crystal; symmetry; functional; free energy of adsorption ΔG_ads of OH [eV]; OER overpotential [V]; free energy change from *OH to *O [eV]
CaLaFeMoO6; #7; r2SCAN+U; -0.66; 1.50; 1.14